Computed values

1. InGa<sub>3</sub>Al<sub>2</sub>N<sub>6</sub> (P31m, no. 157), C at the N position (next to 1 Al and 3 Ga), sublattice concentration 1/18: GGA-PBEsol (remark: doubtful: the moment doesn't fit the electron count, so bands are partly filled on this k-mesh) net spin moment of the cell 0.852 μB, largest spin moment on one atom 0.240 μB
2. Y<sub>2</sub>PtIn (P4/mmm, no. 123): GGA-PBEsol elastic Debye temperature 222.2 K
3. Ni<sub>5</sub>Ge(110) surface (Cmme, no. 67), 4.0 Å thick layer: HSE magnetic moment 0.69 μB per atom
4. YGaGe(11-20) surface (P3m1, no. 156), 10.3 Å thick layer: r²SCAN (remark: doubtful: the cell's symmetry or starting geometry may have kept it from a lower structure) mean distance to the nearest neighbour 2.675 Å, distance between the film's outermost nuclei 9.069 Å, shortest distance between two atoms 2.408 Å
5. TlCoBiCl<sub>6</sub> (P312, no. 149): PET-OMat-S (machine-learned potential) (remark: without LO-TO splitting) highest zone-center phonon 247 cm⁻¹
6. ZrNiInSe<sub>3</sub> (Cmcm, no. 63), neutral Ni monovacancy, 36-atom simulation cell, with respect to the elemental phases: GGA-PBEsol formation energy 0.76 eV
7. TaNb₂ReS₈ (Imm2), neutral Re on the S site (site 2 of 4), 24-atom cell: r2SCAN+rVV10 density of states within about 0.4 eV of the Fermi level 0.317 states/eV per atom
8. BaGaSnSb<sub>3</sub>(010) surface (P2<sub>1</sub>/m, no. 11), 6.7 Å thick layer: TASK work function 3.96 eV
9. Ag<sub>3</sub>ZnIn<sub>8</sub>, (111)-oriented slab, thickness ≈ 11 Å, Ga substituted for the outermost In: r²SCAN density of states within about 0.2 eV of the Fermi level 0.386 states/eV per atom
10. CdZn<sub>3</sub>O<sub>4</sub> (Pmn2<sub>1</sub>, no. 31), Se at the O position (site 1 of 3), sublattice concentration 1/16: r²SCAN lattice constant a 6.741 Å, lattice constant b 5.879 Å, lattice constant c 5.370 Å, mean distance from the doped site to its 4 nearest neighbours 2.440 Å, change in volume per atom 4.011 %
11. Ba2SnBi2 (Cmc21), (100) surface, 9.4 Å film: r²SCAN calculated band gap 0.63 eV
12. KAgF6 (R-3m), Cd substituting for Ag, 1 in 4: PBEsol+D3(BJ) (remark: doubtful: it includes the strain energy of another functional's geometry) substitution energy 0.44 eV
13. Ti<sub>3</sub>Ir (Fm-3m, no. 225): rev-vdW-DF2 density of states within about 0.4 eV of the Fermi level 1.485 states/eV per atom
14. CaAg<sub>2</sub>GaS<sub>4</sub>(100) surface (I-42m, no. 121), 13.6 Å thick layer: GGA-PBEsol density of states within about 0.2 eV of the Fermi level 0.374 states/eV per atom
15. KTl(10-10) surface (P6<sub>3</sub>/mmc, no. 194), 13.9 Å thick layer: r2SCAN+SOC work function 2.37 eV
16. KLaSSe(11-20) surface (R3m, no. 160), 4.3 Å thick layer: r2SCAN+SOC calculated smallest direct gap 3.299 eV